Computed values

With PBE0-D3(BJ)/SMD//B3LYP-D4, we obtain for the cleavage of the Si–Br bond in the Si(SiH₃)₃–Br cluster model of halogen-etched silicon by OH⁻ in aqueous solution (with 4 extra water molecules treated explicitly, 1 mol L⁻¹ etchant, direct pathway involving no adduct) (remark: this method missed its lab check) a relative Gibbs energy of the pre-reactive complex (25 °C, separated reactants as zero) of 33.6 kJ mol⁻¹ and a G_rel of the product complex (25 °C, reference: infinitely separated reactants) of -83.3 kJ mol⁻¹.
Calculations on the aqueous reaction SnF₃-OSi(OH)₃ + HCl (Sn–O cleavage, Sn silicate cluster model) (with 3 extra waters treated explicitly, 1 mol L⁻¹ preassembled etchant, metal first coordinates the incoming group) with ωB97M-V/SMD//B3LYP-D4 (remark: this method missed its lab check; includes the metal's uptake of water; the metal may hold too few waters; forms with a further bridge, which can be much lower, were left out) yield a relative Gibbs energy of the pre-reactive complex (25 °C, separated reactants as zero) of -103.1 kJ mol⁻¹, an activation free energy from the separated reactants to the first transition state (Sn–Cl bond formation) at 25 °C of -65.4 kJ mol⁻¹, a ΔG of the first intermediate (bond unbroken, new non-aqua ligand on the metal) vs. separated reactants at 25 °C of -138.1 kJ mol⁻¹, a Gibbs free energy of the second transition state (H transfer) relative to the separated reactants at 25 °C of -133.2 kJ mol⁻¹, a ΔG(separated reactants → Int2) at 25 °C, with the bond still intact and a new ligand other than water on the metal of -136.5 kJ mol⁻¹ and a TS3 free energy vs. free reactants (Sn-O bond rupture, 25 °C) of -96.2 kJ mol⁻¹.
With LC-ωPBE-D3(BJ)/SMD//B3LYP-D4, we obtain for aqueous-phase acidic Si–Br hydrolysis with H₃O⁺ in a Si(SiH₃)₃–Br cluster representing silicon after halogen etching (explicit solvation by 6 further H2O, 1 mol dm⁻³ etchant, by an associative mechanism) (remark: this method missed its lab check; probably too high, as the hydronium must stay beside the bond) a relative Gibbs energy of the pre-reactive complex (25 °C, separated reactants as zero) of 33.0 kJ mol⁻¹, a Gibbs free energy of the first transition state (Si-O bond formation and 2 H transfers) relative to the separated reactants at 25 °C of 34.4 kJ mol⁻¹, a Gibbs free energy change for forming the intermediate adduct from the separated reactants at 25 °C of 31.5 kJ mol⁻¹, a ΔG(TS2, Si–Br cleavage + H transfer) vs. separated reactants at 25 °C of 39.6 kJ mol⁻¹ and a G_rel of the product complex (25 °C, reference: infinitely separated reactants) of 26.8 kJ mol⁻¹.
With PBE0-D3(BJ)/SMD//B3LYP-D4, we obtain for the aqueous-phase H₂O₂/HF oxidation of the Si–Si bond in a SiH(SiH₃)(OH)-SiH₃ cluster representing silicon (1 mol dm⁻³ preassociated etchant, 3 further water molecules treated explicitly, oxidation in one elementary step) (remark: this method missed its lab check) a relative Gibbs energy of the pre-reactive complex (25 °C, separated reactants as zero) of 13.4 kJ mol⁻¹, a transition-state Gibbs free energy relative to separated reactants, formation of 2 Si-O bonds with Si-Si and O-O cleavage and 3 H transfers at 25 °C of 86.9 kJ mol⁻¹ and a G_rel of the product complex (25 °C, reference: infinitely separated reactants) of -492.5 kJ mol⁻¹.